First-principles data

rev-vdW-DF2//r²SCAN+rVV10 gives the reaction Ru(PhEt)(Et-chd·H)* + H2 → Ru(Et-chd·H)(H2)* + PhEt (with further changes of bonds) on a-HfO2 (OH coverage 6.7 nm⁻²) after O-H(surf) + Ru(PhEt)(Et-chd)(g) → O-Ru(PhEt)(Et-chd·H)(surf) (lateral cell area: 1.19 nm²) (remark: not checked against measurements; a lower path may exist; one patch of a glass that a learned potential made; the precursor's own reaction is doubtful; the saddle covers only part of the step) a reaction barrier from the adsorbed state of 1.23 eV and an E_TS − E(separated reactants) of 1.08 eV.